With HSE, we obtain for the point defect H_P in zinc blende GaP in F-43m a distance between H and its nearest neighbor Ga in the +2 charge state of 1.65 Å, a distance of the H atom from the lattice site, charge +2 of 0.66 Å, a distance between H and its nearest neighbor Ga in the 0 charge state of 1.55 Å, a distance of the H atom from the lattice site, charge 0 of 0.96 Å, a distance between H and its nearest neighbor Ga in the -1 charge state of 1.77 Å and a distance of the H atom from the lattice site, charge -1 of 1.13 Å.
With HSE, we obtain for the point defect H_O in monoclinic Ga2O3 (4i Wyckoff site, 3 Ga neighbours, mean distance 1.87 Å) a distance between H and its nearest neighbor Ga in the +1 charge state of 1.73 Å and a distance of the H atom from the lattice site, charge +1 of 0.30 Å.